We ran MACE-MPA-0 (machine-learned potential) on Cs2AuCuO2 in No. 12 (remark: without LO-TO splitting) and found that its maximum zone-center phonon frequency (no LO-TO splitting) is 574 cm⁻¹.

When Ba3NiRhO6 in No. 167 is calculated with PBE+U, the volume is 15 Å3/atom.

When SnSi6Ge7 in C2 is calculated with HSE06, the calculated E_gap is 1.1 eV.

When Mg3ZnO4 in No. 65 (-0.8% uniaxial strain along [010]) is calculated with PBE+D3(BJ) (remark: doubtful), the harmonic average of the effective mass of holes over crystal directions is 1.527 m0.